Calculated properties

HSE06's gap, shifted by Allen-Heine-Cardona theory (r²SCAN) and a learned potential's expansion (of a structure that only it relaxed) predicts that thallium calcium bromide (TlCaBr3) (space group Cmcm) has a band gap at 300 K, with r2SCAN's phonons of 4.07 eV. HSE06's gap, shifted by Allen-Heine-Cardona theory (r²SCAN) and a learned potential's expansion (of a structure that only it relaxed) gives orthorhombic HfCaO3 a band gap at 300 K, with r2SCAN's phonons of 5.60 eV.